Computed values

rev-vdW-DF2 predicts that the reaction HfH(NH2)CpCl* → HfH(NH2)(Cp)* + Cl* on Hf/N-terminated HfN(100) has a TS Hf···Cl distance (bond cleavage) of 3.46 Å, a modulus of the imaginary harmonic frequency of the transition structure on a rigid slab of 47 cm^-1, a net atomic Bader charges summed over the adsorbate in the transition state of -0.90 e and a change in forward activation energy on including zero-point energy of -0.03 eV.